Calculated properties

| Formula | Symmetry | Case | Functional | Remark | E_f [eV atom⁻¹] | observed |
|---|---|---|---|---|---|---|
| PdCuPtSn | F-43m | - | SevenNet-l3i5 (machine-learned potential) | - | -0.4 | - |
| magnesium bismuth telluride (Mg2BiTe2) | #194 | - | PBE+D3(BJ) | - | -0.3 | - |
| Ca5OS4 | #139 | - | GGA-PBEsol | - | -2.3 | - |
| Ga2AlPSb2 | #156 | - | GGA-PBE | - | -0.2 | - |
| Cu2AuCl3 | P-3m1 | - | r²SCAN+SOC | doubtful: it includes the strain energy of another functional's geometry | -0.2 | - |
| ZrTi3Si4 | Pmm2 | - | RPBE | doubtful: it includes the strain energy of another functional's geometry | -0.5 | - |
| ZrMo7Si8 | Pmmm | - | LDA | doubtful: it includes the strain energy of another functional's geometry | -0.1 | - |
| cadmium silicide (CdSi4) | #69 | - | GGA-PBE | doubtful: it includes the strain energy of another functional's geometry | 0.4 | - |
| ordered InTe0.25Se0.5S0.25 | #156 | - | r²SCAN | doubtful: it includes the strain energy of another functional's geometry | -0.6 | - |
| lutetium mercury sulfide (Lu2HgS4) | #227 | - | GGA-PBE | - | -1.5 | - |
| ZrWSe4 | Pc | - | PET-MAD-S 1.6 (machine-learned potential) | - | -0.7 | - |
| Cd3SeTe2 | #156 | - | rSCAN | - | -0.6 | - |
| bismuth titanium oxide (BiTiO3) | #221 | - | GGA-PBEsol | - | -2.0 | - |
| lanthanum bismuth ruthenium oxide (LaBiRu2O6) | #155 | - | LDA | doubtful: it includes the strain energy of another functional's geometry | -1.9 | - |
| HfZr2N3 | P-3m1 | - | PET-MAD-S 1.6 (machine-learned potential) | - | -2.0 | - |
| vanadium molybdenum nitride (VMo2N3) | #187 | - | LDA | - | -1.1 | - |
| BN | P-6m2 | started as WC type | rev-vdW-DF2 | - | 1.2 | BN (hexagonal, P63/mmc): formation enthalpy = -60.7 kcal/mol (298 K, combustion calorimetry) |
| ordered BTa0.5Nb0.5O4 | #119 | - | MACE-MPA-0 (machine-learned potential) | - | -2.8 | - |
| SrAl2TiO6 | R32 | - | GGA-PBEsol | - | -2.9 | - |
| ordered Cd0.5Zn0.5Se | #115 | - | GGA-PBE | - | -0.7 | - |
| ordered Ta0.5Nb0.5Mn2 | #216 | - | r²SCAN | doubtful: it includes the strain energy of another functional's geometry | 0.0 | - |
| Zn-Ga-Al compound ZnGaAl | #99 | - | r²SCAN | doubtful: it includes the strain energy of another functional's geometry | 0.1 | - |
| copper bismuth telluride (CuBiTe2) | #62 | - | MACE-MPA-0 (machine-learned potential) | - | -0.2 | CuBiTe2 (phase not stated): formation enthalpy = -61.3 kJ/mol (298 K, EMF) |
| Li-Co compound LiCo2 | #194 | spins ferromagnetic | GGA-PBE | doubtful: it includes the strain energy of another functional's geometry | 0.2 | - |
| LiNiPO4 | Pnma | - | PBE+U | - | -2.4 | - |
| Ti6CN5 | C2/m | - | optB88-vdW | doubtful: it includes the strain energy of another functional's geometry | -2.0 | - |
| ordered Ta0.25Nb0.75P | #156 | - | GGA-PBE | - | -0.2 | - |
| BaFeCO2 | #123 | - | GGA-PBE | - | -0.7 | - |
| strontium zirconium niobium oxide (Sr2ZrNbO6) | #87 | - | r²SCAN | - | -3.4 | - |
| strontium aluminum niobium oxide (Sr2AlNbO6) | #123 | - | GGA-PBEsol | - | -3.0 | - |
| Mo2Ga3 | P4/m | - | PET-OMat-S (machine-learned potential) | - | 0.0 | - |
| MoSTe | R3m | - | PBE+D3(BJ) | - | -0.6 | - |